{"formula": "GaFe2C", "sg": "P-6m2", "xc": "DFT (PBEsol)", "single-crystal elastic constant C33 [GPa]": 329.4, "single-crystal elastic constant C44 [GPa]": 85.13, "highest spin magnetic moment among all atomic sites [μ_B]": 1.228, "Poisson's ratio ν_H in the Hill approximation": 0.334, "speed of sound (longitudinal, polycrystalline) [km/s]": 6.298, "S-wave velocity of the polycrystalline material [km/s]": 3.145}
{"formula": "Zr5Sc", "sg": "Cm", "xc": "DFT (PBEsol)", "B_0 [GPa]": 92}
{"formula": "SnCdLi2S4", "sg": "I-42m", "xc": "vdW-DF3-opt2", "harmonic mean of the directional hole effective masses [m_0]": 0.556}
{"formula": "AlTaNi2", "sg": "P4/mmm", "xc": "HSE06 hybrid DFT", "cell volume per atom [A^3/atom]": 12.8}
{"formula": "Zr2TiC2", "sg": "Immm", "xc": "HSE06 hybrid DFT", "cell volume per atom [A^3/atom]": 14.2}
{"formula": "Cu3MoS4", "sg": "P-43m", "xc": "DFT (PBEsol)", "formation energy per atom [eV per atom]": -0.38}
{"formula": "tin diselenide (SnSe2)", "sg": "P21/c", "xc": "HSE06+D3(BJ)", "calculated bandgap energy [eV]": 2.26, "expt.": "SnSe2 (P-3m1): band gap = 1.02 eV"}
{"formula": "Rh8Mo", "sg": "I4/mmm", "xc": "DFT (PBEsol)", "cell volume per atom [A^3/atom]": 13.8}
{"formula": "Mg3MoO6", "sg": "R3", "xc": "r2SCAN meta-GGA", "single-crystal elastic constant C33 [GPa]": 266.6, "single-crystal elastic constant C44 [GPa]": 74.76, "Poisson's ratio ν_H in the Hill approximation": 0.276, "speed of sound (longitudinal, polycrystalline) [km/s]": 7.936, "S-wave velocity of the polycrystalline material [km/s]": 4.415, "Debye temperature derived from elastic moduli [K]": 670.0}
{"formula": "PtFe2", "sg": "P-3m1", "case": "under 10 GPa pressure", "xc": "HSE06 hybrid DFT", "calculated bandgap energy [eV]": 0.00}
{"formula": "VTi3S4Te4", "sg": "P3m1", "xc": "rVV10", "total magnetic moment per atom [μB per atom]": 0.07}
{"formula": "AlAg2NaCl6", "sg": "R3", "xc": "DFT (PBEsol)", "mass per unit volume [g/cm3]": 3.632, "mean nearest-neighbour (NN) spacing [angstrom]": 2.422, "a-axis lattice constant [angstrom]": 6.602, "lattice constant c [angstrom]": 17.38, "average distance from the Al site to its 6 nearest neighbors [angstrom]": 2.336}
{"formula": "HgSrKSb", "sg": "P-43m", "xc": "DFT (PBEsol)", "lowest q = 0 optical phonon frequency ν_opt (minus sign if imaginary) [cm^-1]": 23.06, "linear birefringence (e-ray index minus o-ray index)": 0.000}
{"formula": "ScNi2Al5", "sg": "Immm", "xc": "DFT (PBEsol)", "mass per unit volume [g/cm3]": 4.002, "mean nearest-neighbour (NN) spacing [angstrom]": 2.418, "a-axis lattice constant [angstrom]": 3.784, "unit-cell parameter b [angstrom]": 7.128, "lattice constant c [angstrom]": 9.146, "average distance from the Sc site to its 18 nearest neighbors [angstrom]": 3.251}
{"formula": "Ni2CoRu5", "sg": "I4/mmm", "xc": "DFT (PBEsol)", "cell volume per atom [A^3/atom]": 12.3}
{"formula": "strontium superoxide (SrO4)", "sg": "P2/m", "xc": "DFT-LDA", "remark": "doubtful: a missing or small moment may come from starting with too little spin, or none", "near-Fermi-level density of states (DOS, window half-width ≈ 0.2 eV) [states/eV per atom]": 1.165}